Simulation summary

At the HSE06-D3(BJ)//r²SCAN+rVV10 level, the reaction [C2H3O2]* + Ru(EtCp)(NC4H4) → EtCp* + [C2H3O2]Ru(NC4H4) (Ru(EtCp)(NC4H4) = (ethylcyclopentadienyl)(pyrrolyl)ruthenium) at a full inhibitor layer of acetic acid (bound by AcOH + OH* → C2H3O2* + H2O; 0.7 per nm²) on amorphous SiO2 with a methylated surface, used as a model of SiOCH, having 2.8 Si-CH3 and 1.4 OH per square nanometer (1.45 nm² periodic slab model) (remark: not checked against measurements; a higher saddle may lie on the way; from a constrained structure, not a true saddle; one patch of a glass that a learned potential made; the constraint may raise the top; the slab may have a lower form) shows a transition-state energy relative to the separated reactants of 3.24 eV and a ΔE‡ (from the adsorbed state) of 3.99 eV.
According to r²SCAN+rVV10, the reaction [C2H5O]* + Mo(CO)6 → [C2H5O]Mo(CO)5* + CO at a full inhibitor layer of ethanol (bound by EtOH → C2H5O* + ½ H2; 6.7 per nm²), less one molecule per cell, on pristine W(110) (1.48 nm² periodic slab model) (remark: not checked against measurements; from a constrained structure, not a true saddle; the reference layer relaxed to a lower form) has a transition-state energy relative to the separated reactants of 3.31 eV and a ΔE‡ (from the adsorbed state) of 3.71 eV.
According to rev-vdW-DF2//r²SCAN+rVV10, the reaction [CH3S]* + MoCl5 → Cl* + [CH3S]MoCl4 at a full inhibitor layer of methanethiol (bound by MeSH + OH* → CH3S* + H2O; 4.5 per nm²) on amorphous Al2O3 with 7.2 OH per nm² (1.11 nm² cell) (remark: not checked against measurements; from a constrained structure, not a true saddle; one patch of a glass that a learned potential made; the products lie above the transition state; the slab has a lower form) has a transition-state energy relative to the separated reactants of -1.16 eV.
According to r²SCAN+rVV10, the reaction Hf(NMe2)4 → C8H23HfN4* + H* (by C-H scission; Hf(NMe2)4 = tetrakis(dimethylamido)hafnium) at a full inhibitor layer of 2,2,6,6-tetramethyl-3,5-heptanedione (enol) (bound by Hthd → C11H19O2* + ½ H2; 1.9 per nm²) on pristine Ru(0001) (1.57 nm² periodic slab model) (remark: not checked against measurements) has a transition-state energy relative to the separated reactants of 0.69 eV, a ΔE‡ (from the adsorbed state) of 1.38 eV and a transition-state energy difference between the inhibited and uninhibited surfaces (inhibited − uninhibited, each at its best site) of 4.27 eV.